First-principles data

SiGe (P-6m2), +0.75% biaxial strain parallel to (10-10) by GLLB-SC → directionally averaged hole effective mass (harmonic mean) 0.195 m_0
USrO4 (uranium strontium oxide) (R-3m) by optB88-vdW → directionally averaged hole effective mass (harmonic mean) 1.483 m_0
Xe (Im-3m) by rVV10 (remark: doubtful) → directionally averaged hole effective mass (harmonic mean) 1.169 m_0
YLaO2Te (I4mm), -2.4% biaxial strain parallel to (001) by r²SCAN+rVV10 → directionally averaged hole effective mass (harmonic mean) 0.459 m_0, energy difference ΔE with respect to the unstrained lattice 14.77 meV per atom, ⟨σ∥⟩ (tension positive) -4.967 GPa